Compound, Case, Method, Remark, log10 of the ratio of the uptake rate on W(110) to that on SiOCH at 250 °C, log10 of the ratio of the uptake rate on W(110) to that on SiOCH at 350 °C
"bare W(110) versus methylated amorphous SiO2 (a model of SiOCH), with 2.8 Si-CH3 and 1.4 OH per nm²", "initial uptake of bis(ethylcyclopentadienyl)ruthenium after the inhibitor aniline (100 Pa; a layer with a one-molecule gap in each cell wherever it stays), precursor at 10 Pa", transition-state theory on r2SCAN+rVV10 (no better than guessing on published processes), "this method missed its lab check on sticking probabilities; first steps on ideal surfaces, not a film's selectivity; one patch of a glass that a learned potential made; the slab may have a lower form; this approach missed its lab check on selectivity; uptake on SiOCH is rough; uptake on W(110) may be too high", 18.6, 15.6